Computed values

cobalt nickel germanide (Co2NiGe2) [R3m], at 8 GPa by DFT (r2SCAN) -> DOS within ~0.2 eV of EF 0.471 states/eV per atom
Nb2WAu2 [I4/mmm] by LAK -> DOS within ~0.2 eV of EF 0.542 states/eV per atom
Hf-Au-Ag compound Hf2Au3Ag [P4mm] by hybrid DFT (HSE06) -> DOS within ~0.2 eV of EF 0.341 states/eV per atom
hcp gold [P63/mmc] by DFT (LDA) -> DOS within ~0.2 eV of EF 0.296 states/eV per atom, Fermi-surface average of vF 12.95 10⁵ m/s
lanthanum copper carbide (LaCuC2) [Cmcm] by rMS-RPBEl -> DOS within ~0.2 eV of EF 0.209 states/eV per atom
Ga-Al compound GaAl3 [C2/m] by DFT (PBEsol) -> DOS within ~0.2 eV of EF 0.401 states/eV per atom, Fermi-surface average of vF 12.39 10⁵ m/s, direction-averaged ωp 11.93 eV, orientation-averaged ρλ product 5.318 10⁻¹⁶ Ω m²
Hg-Cu compound HgCu4 [I4/m], uniaxially strained by +2% along [110] by optB88-vdW -> DOS within ~0.2 eV of EF 0.273 states/eV per atom
Pd-In compound Pd3In [Pmm2], same cell size and shape as Pd3Ag by DFT (PBEsol) -> DOS within ~0.2 eV of EF 0.591 states/eV per atom, Fermi-surface average of vF 4.527 10⁵ m/s, direction-averaged ωp 4.975 eV, orientation-averaged ρλ product 10.75 10⁻¹⁶ Ω m²
K2SnSTe2 [P3m1] by WC -> DOS within ~0.2 eV of EF 0.653 states/eV per atom
LaHf2Al4 [I4/mmm] by DFT (r2SCAN) -> DOS within ~0.2 eV of EF 0.842 states/eV per atom
lithium telluride (Li3Te) [Pm-3m] by optB86b-vdW -> DOS within ~0.2 eV of EF 0.170 states/eV per atom
BaCe2Se3 [P-3m1] by optB86b-vdW -> DOS within ~0.2 eV of EF 2.861 states/eV per atom, spin polarization near the Fermi level 77.89 %, highest spin magnetic moment among all atomic sites 0.924 μB
cobalt hafnium silicide (Co2HfSi2) [I4/mmm], -1% equibiaxial strain in (110) by LAK -> DOS within ~0.2 eV of EF 0.387 states/eV per atom
Y3HfN4 [Cmmm] by r²SCAN-L -> DOS within ~0.2 eV of EF 0.142 states/eV per atom
Rh-Pt-Sn compound RhPt2Sn2 [P-3m1] by DFT (PBEsol) -> DOS within ~0.2 eV of EF 0.564 states/eV per atom
zirconium indium selenide (ZrInSe) [P4/nmm] by DFT (r2SCAN) -> DOS within ~0.2 eV of EF 0.452 states/eV per atom, direction-averaged ωp 4.261 eV, ωp (basal plane) 5.138 eV, ħω_p,c 1.290 eV, orientation-averaged ρλ product 18.90 10⁻¹⁶ Ω m², ρλ figure of merit for basal-plane transport 13.39 10⁻¹⁶ Ω m²
Sb4AlP4As [I-4m2] by SCAN+rVV10 -> DOS within ~0.2 eV of EF 0.336 states/eV per atom
MgY3N [Pm-3m], +3% biaxial strain in the (001) plane by rMGGAC (remark: doubtful: the average over energy may be far from the value at the Fermi level itself, and can even change the other way) -> DOS within ~0.2 eV of EF 0.499 states/eV per atom
Rh-Pt-Zn compound RhPt2Zn [Cmmm] by hybrid DFT (HSE06) -> DOS within ~0.2 eV of EF 0.578 states/eV per atom, Fermi-surface average of vF 6.327 10⁵ m/s, polycrystalline shear modulus in the Voigt-Reuss-Hill approximation 105.5 GPa, VRH Young's modulus 275.9 GPa, Poisson's ratio (Voigt–Reuss–Hill average) 0.307, isotropic aggregate VP 4.830 km/s
WTaGeSi3 [P4mm], -0.8% equibiaxial strain in (100) by hybrid DFT (HSE06) -> DOS within ~0.2 eV of EF 0.185 states/eV per atom, energy difference ΔE with respect to the unstrained lattice 2.216 meV/atom, mean in-plane normal stress in the tension-positive convention -3.064 GPa
scandium monosulfide [P-6m2] by DFT (PBEsol) -> DOS within ~0.2 eV of EF 1.333 states/eV per atom, Fermi-surface average of vF 2.240 10⁵ m/s, polycrystalline shear modulus in the Voigt-Reuss-Hill approximation 67.20 GPa, VRH Young's modulus 166.5 GPa, C11 165.9 GPa, C12 69.91 GPa
TiTaSi [P4/nmm] by optB88-vdW -> DOS within ~0.2 eV of EF 0.584 states/eV per atom
MoRbTeO6 [P312], [0001] axis strained by +1%, remaining dimensions unchanged by DFT (LDA) -> DOS within ~0.2 eV of EF 0.215 states/eV per atom
Al-Sn-Cu compound AlSn3Cu2 [Fmm2], uniaxially strained by -3.6% along [010] by DFT (PBEsol) -> DOS within ~0.2 eV of EF 0.361 states/eV per atom, energy difference ΔE with respect to the unstrained lattice 7.492 meV/atom, applied uniaxial stress (σ > 0 for tension) -3.464 GPa
strontium iridium oxide (SrIr2O6) [P-31m] by DFT (r2SCAN) -> DOS within ~0.2 eV of EF 0.534 states/eV per atom, spin polarization near the Fermi level 46.67 %, highest spin magnetic moment among all atomic sites 0.596 μB
Pd-Ni-Sn compound PdNiSn4 [R-3m], same cell size and shape as CoNiSn4 by BEEF-vdW -> DOS within ~0.2 eV of EF 0.388 states/eV per atom
Ba-Ag-Zn-Ga compound BaAgZn2Ga [Imm2], at 2 GPa by r²SCAN+SOC -> DOS within ~0.2 eV of EF 0.416 states/eV per atom
Pt-Al compound Pt2Al3 [I4/mmm] by hybrid DFT (HSE06) -> DOS within ~0.2 eV of EF 0.198 states/eV per atom
W-Ag compound W5Ag [Cmmm], +1% equibiaxial strain in (001) by r²SCAN+D3(BJ)+SOC -> DOS within ~0.2 eV of EF 0.709 states/eV per atom, energy difference ΔE with respect to the unstrained lattice 4.736 meV/atom, mean in-plane normal stress in the tension-positive convention 4.495 GPa
Fe2Co [P-3m1], -3% biaxial strain in the (0001) plane by DFT (LDA) -> DOS within ~0.2 eV of EF 0.742 states/eV per atom, spin polarization near the Fermi level -13.51 %, highest spin magnetic moment among all atomic sites 2.571 μB
Au-Ag-In compound AuAgIn [F-43m] by DFT (PBEsol) -> DOS within ~0.2 eV of EF 0.390 states/eV per atom, Fermi-surface average of vF 11.26 10⁵ m/s, polycrystalline shear modulus in the Voigt-Reuss-Hill approximation 1.72 GPa, VRH Young's modulus 5.14 GPa, C11 90.51 GPa, C12 87.49 GPa
CrTaSiC3 [P3m1] by DFT (LDA) -> DOS within ~0.2 eV of EF 0.479 states/eV per atom, spin polarization near the Fermi level 38.54 %, highest spin magnetic moment among all atomic sites 1.559 μB